crystal & symmetry & system & theory & remark & result \\
\hline
surface reaction Al(CH3)3I(ads) + TiI3(ads) → Al(CH3)2I(ads) + Ti(CH3)I3(ads) on Al-terminated Al3Ti(110) & - & - & RPBE//rev-vdW-DF2 & this method puts whole depositions too far uphill; an adsorbate has partly split & surface reaction energy ΔE, each adsorbate in its own cell -0.09 eV \\
product complex of the gas-phase reaction RuCp2 + Si(CH3)(OSiH3)3 → Ru(CH3)Cp + Si(OSiH3)3(cyclo[CHCHCHCHCH]) & - & singlet; second reactant: a molecular model of a methyl; surface modeled: a low-k organosilicate & ωB97M-V//ωB97X-D3(BJ) & not checked against measurements & ΔH_298 with respect to the isolated reactants 206.0 kJ mol⁻¹ \\
trigonal tellurium & P3121 & nickel interstitial defect (Ni(i)), using elemental reference phases for the atomic chemical potentials & r2SCAN+rVV10 with HSE06 band edges & an unsure finite-size correction; a lower state may be missing; not checked against measurements & E_form (E_F at midgap) 0.59 eV; most stable charge state with the Fermi level at midgap 0.00 e \\
a-InGaZnO4 (cooling rate 270 K/ps) & - & In atom (with a share of the trapped electrons; neighbours O at 2.05, 2.12, 2.17 and 2.18 Å; nearest metal In at 3.05 Å; 4.28 Å from the defect) at interstitial H (charge -1; as a hydroxyl; nearest metals Zn at 2.3 Å, In at 2.5 Å, In at 2.6 Å, In at 2.7 Å and In at 2.9 Å) & r²SCAN & such values missed their lab check, which had only other elements; a learned potential made the glass; metals trap two of the electrons, and in HSE06 such forms are almost never as stable as charge +1 & ¹¹⁵In NMR quadrupolar coupling parameter C_Q 279 MHz; asymmetry η_Q of the quadrupole coupling tensor 0.46 \\
SiO2 on (001)-oriented Si0.75Ge0.25 strained to match the silicon lattice & - & Si atom (bonded to 3 O at 1.64 to 1.66 Å and 1 Si at 2.51 Å; 1.3 Å from the defect's centre; 3.7 Å into the amorphous SiO2 from the interface) at an O vacancy (charge 0; 4.5 Å into the amorphous SiO2 from the interface) in a stack & r2SCAN ΔSCF on HSE06 geometries & atoms' shifts narrowly missed their lab check; one small model of the interface; the alloy is an ordered stand-in; the frozen core made Si's shifts 12% too large in test molecules; includes this model's interface dipole & Si 2p CLS vs. the mean BE in the defect-free Si0.75Ge0.25 interior 3.95 eV \\
a regular Si-O bond near the interface of amorphous La2O3 on amorphous SiO2 & - & 2.7 Å into the amorphous SiO2 from interface 1, total charge 0, reaction: Si-O + a free H atom → Si• + H-O & r²SCAN & one path at one site in one model; an end point may not be fully relaxed; may include a change elsewhere in the stack; more than one step, with one saddle converged; the path dips below its start; only H's modes are counted, with one too many at the saddle; not checked against measurements & ZPE correction to E_a,fwd with ordinary hydrogen (protium) 0.199 eV; ZPE correction to the forward barrier (D) 0.141 eV; zero-point correction to the reverse barrier with hydrogen -0.027 eV; ZPE correction to the reverse activation energy (D) -0.019 eV; ΔZPE of reaction for H 0.226 eV; difference in zero-point energy between products and reactants, with deuterium 0.160 eV \\
clean Ir(111) & - & ordered monolayer of the thiol C8H18S (R-SH → RS* + ½ H2, R = octyl), 1-molecule cell, 5.24 molecules/nm² & BEEF-vdW on rev-vdW-DF2 geometries & this kind of calculation missed its lab check; such changes were mostly too negative & Φ_coated − Φ_uncoated -2.19 eV \\
amorphous Si3N4 surface with 4.3 NH2 nm⁻² and 4.3 NH nm⁻² & - & reaction [C6H4S]H* + RuO4 → [C6H4S]ORuO2(OH)* at a full inhibitor layer of benzenethiol (bound by PhSH + NH2* → C6H5S* + NH3; 3.4 per nm²), in-plane cell area 1.16 nm², pressure of the gas 10 Pa & transition-state theory on rev-vdW-DF2//r2SCAN+rVV10 & not checked against measurements; its edge-sharing tetrahedra may be unusually reactive; one patch of a glass that a learned potential made; the slab has a lower form; with estimated vibrations & log10 of net reaction events per site per second at 150 °C, disregarding competing reactions -4.4; log10 of net reaction events per site per second at 250 °C, disregarding competing reactions -3.5; log10 of net reaction events per site per second at 350 °C, disregarding competing reactions -3.1 \\
simple cubic antimony & - & structure optimized with r2SCAN & r2SCAN + Boltzmann transport with a constant relaxation time & this method missed its lab check on Hall coefficients for a constant mean free path; without dispersion, so weakly bound layers or chains may lie too far apart; the lattice has imaginary phonons at 295 K in one or more functionals & ordinary Hall coefficient for ω_cτ ≪ 1 at 295 K (R_H < 0 for electrons) 0.275 ×10⁻¹⁰ m³/C \\
free-standing (001) slab of monoclinic (P21/c) Hf0.5Zr0.5O2 with 4 cation layers & - & Hf/Zr alternating plane by plane, after adsorption of 2 H2O per side per 27 Å² cell & r2SCAN+rVV10 & not checked against measurements; sensitive to the arrangement of H & interlayer relaxation between cation layers 1 and 2 relative to the bulk (numbered from the surface with the higher vacuum level) 1.2 %; interlayer relaxation between cation layers 2 and 3 relative to the bulk (numbered from the surface with the higher vacuum level) 0.2 %; interlayer relaxation between cation layers 3 and 4 relative to the bulk (numbered from the surface with the higher vacuum level) 1.1 % \\
amorphous Ga-Zn-O with Ga:Zn = 2:1 & - & O atom (bonded to 1 Ga and 2 Zn; 3.25 Å from the defect) at an O vacancy (charge +2; the missing O was bonded to 1 Ga and 2 Zn; nearest metals Ga at 1.9 Å, Zn at 2.9 Å, Ga at 2.9 Å, Zn at 3.0 Å and Zn at 3.1 Å) & LAK on r2SCAN geometries & such values missed their lab check; a learned potential made the glass & ¹⁷O quadrupole coupling C_Q (eQV_zz/h) 3.58 MHz \\
MoO2(NH2)Br2* → MoO2(NH2)Br* + Br* on the Mo/N-terminated β-Mo2N(001) surface & - & - & optB88-vdW//rev-vdW-DF2 & the same calculation in rev-vdW-DF2 missed its lab check & barrier height from the adsorbed reactant to the transition state 0.07 eV \\